InGaZnO₄ in a low-density amorphous state at 5.53 g/cm³, Ga atom (bonded to 4 O; 3.83 Å from the defect) at an O vacancy (charge 0; the missing O was bonded to 1 Ga and 2 Zn; nearest metals Zn at 1.7 Å, Ga at 1.9 Å, Zn at 2.5 Å, Zn at 3.3 Å and Ga at 3.8 Å) by LAK on r2SCAN geometries (remark: such values missed their lab check; a learned potential made the glass; it may ionize in a larger cell) => ⁷¹Ga quadrupole coupling C_Q (eQV_zz/h) -9.5 MHz